monoclinic KOsOCl₄ (space group C2/m, No. 12), 2D sheet, 2-layer-thick film by rVV10 (remark: doubtful) -> spin polarization around the Fermi energy -41.03 %, maximum atom-resolved spin moment 0.208 μ_B